At the DD-r2SCAN level, a Ni_i-Ga_Si pair in diamond cubic Si [#227] (net spin 1 μB at charge 0 and 0 μB at charge -1) shows a mass-weighted structural difference ΔQ = (Σ mi ΔR_i²)^½ between charge states 0 and -1 of 1.98 amu^½ Å and a peak atomic displacement for the 0/-1 charge-state pair of 0.23 Å.